r²SCAN gives Nb5V3 (P4/mmm) (lattice parameters set to V3Mo5 values) (remark: doubtful: two programs disagree under PBEsol) a reflectance (589 nm) of 62.04 %, an index of refraction n for 589 nm light of 3.168 and a 589 nm extinction coefficient of 4.001.
GGA-PBEsol gives LuYN2 (P-3m1) (8 GPa) a reflectance (589 nm) of 29.12 %, an index of refraction n for 589 nm light of 2.841, an index of refraction n for 193 nm light of 2.423 and a 193 nm extinction coefficient of 1.119.
GGA-PBEsol predicts that RePd6Au2 (C2/m) (-0.5% biaxial strain in the (010) plane) has a reflectance (589 nm) of 69.64 %, an index of refraction n for 589 nm light of 2.820, a 589 nm extinction coefficient of 4.750, an index of refraction n for 193 nm light of 1.145 and a 193 nm extinction coefficient of 1.656.
r²SCAN gives GaAl2P2As (I4mm) a reflectance (589 nm) of 38.91 %, an index of refraction n for 589 nm light of 4.054, a 589 nm extinction coefficient of 1.002, an index of refraction n for 193 nm light of 1.299 and a 193 nm extinction coefficient of 2.784.
r²SCAN predicts that Zr3Pt2Si4 (C2/m) (+1.5% biaxial strain in the (010) plane, other dimensions held) has a reflectance (589 nm) of 53.52 %, an index of refraction n for 589 nm light of 3.372, a 589 nm extinction coefficient of 3.147, an index of refraction n for 193 nm light of 1.958 and a 193 nm extinction coefficient of 2.309.
MS-B86bl predicts that SnSi6C3Ge4 (Cm) (+1.5% uniaxial strain parallel to [100]) has a reflectance (589 nm) of 50.95 %, an index of refraction n for 589 nm light of 4.334, a 589 nm extinction coefficient of 2.626, an index of refraction n for 193 nm light of 1.400 and a 193 nm extinction coefficient of 2.287.
TASK gives GaIn2P2As (Immm) a reflectance (589 nm) of 41.08 %, an index of refraction n for 589 nm light of 4.176, a 589 nm extinction coefficient of 1.249, an index of refraction n for 193 nm light of 0.866 and a 193 nm extinction coefficient of 2.180.
r²SCAN gives GaMn4C2As (P-6m2) (4.5 GPa) a reflectance (589 nm) of 52.42 %, an index of refraction n for 589 nm light of 3.665, an index of refraction n for 193 nm light of 1.554 and a 193 nm extinction coefficient of 2.582.
r²SCAN predicts that KAgCl3 (C2/c) (remark: doubtful: two programs disagree under PBEsol) has a reflectance (589 nm) of 9.383 %.
r²SCAN predicts that GaMgB4 (Immm) has a reflectance (589 nm) of 62.00 %, an index of refraction n for 589 nm light of 2.890, a 589 nm extinction coefficient of 3.910, an index of refraction n for 193 nm light of 2.754 and a 193 nm extinction coefficient of 1.845.
GGA-PBEsol predicts that Hf4B3C (Pm-3m) has a reflectance (589 nm) of 51.97 %, an index of refraction n for 589 nm light of 2.136, an index of refraction n for 193 nm light of 2.065 and a 193 nm extinction coefficient of 1.957.
GGA-PBEsol gives CuScSnSe4 (Imma) a reflectance (589 nm) of 36.63 %, an index of refraction n for 589 nm light of 3.401, a 589 nm extinction coefficient of 1.449, an index of refraction n for 193 nm light of 1.549 and a 193 nm extinction coefficient of 1.995.
GGA-PBEsol predicts that Y4P3Bi (Pm-3m) has a reflectance (589 nm) of 37.59 %, an index of refraction n for 589 nm light of 3.145, a 589 nm extinction coefficient of 1.724, an index of refraction n for 193 nm light of 1.586 and a 193 nm extinction coefficient of 2.160.
GGA-PBEsol predicts that cubic perovskite BiBaO3 has a reflectance (589 nm) of 7.099 %, an index of refraction n for 589 nm light of 1.697, a 589 nm extinction coefficient of 0.180, an index of refraction n for 193 nm light of 2.298 and a 193 nm extinction coefficient of 1.376.
GGA-PBEsol gives Bi2MgO6 (P42/mnm) ((001) in-plane biaxial strain of +2%, no out-of-plane cell relaxation) a reflectance (589 nm) of 23.23 %, an index of refraction n for 589 nm light of 2.671, a 589 nm extinction coefficient of 0.664, an index of refraction n for 193 nm light of 2.165 and a 193 nm extinction coefficient of 0.931.
GGA-PBEsol predicts that Ba3In2O6 (I4/mmm) (remark: doubtful) has a reflectance (589 nm) of 13.77 %.